Calculated properties

With r2SCAN+SOC, we obtain for In2Ni4Au3 (C2/m, #12) a density of states within about 0.2 eV of the Fermi level of 0.497 states/eV per atom. With HSEsol, we obtain for HgPb4SeTe4 (I4mm, #107) a density of states within about 0.2 eV of the Fermi level of 0.096 states/eV per atom. Calculations on Re5Mo3 (P4/mmm, #123) with GGA-PBEsol yield a density of states within about 0.2 eV of the Fermi level of 0.868 states/eV per atom. With GGA-PBEsol, we obtain for Ru5Co4 (I4/mmm, #139) a density of states within about 0.2 eV of the Fermi level of 1.207 states/eV per atom. Calculations on Ir4W (I4/m, #87) with vdW-DF-C09 yield a density of states within about 0.2 eV of the Fermi level of 0.851 states/eV per atom. With r²SCAN, we obtain for Pt2NbCd (P4/mmm, #123) a density of states within about 0.2 eV of the Fermi level of 0.389 states/eV per atom and a mean Fermi velocity of 6.450 10⁵ m/s. With v2-sregTM, we obtain for Pt6TiY (P4/mmm, #123) (+2.25% shear strain between [110] and [001]) a density of states within about 0.2 eV of the Fermi level of 0.474 states/eV per atom. With r2SCAN+D3(BJ)-ATM, we obtain for Mg2La2Sb2As (I4/mmm) a density of states within about 0.2 eV of the Fermi level of 0.363 states/eV per atom.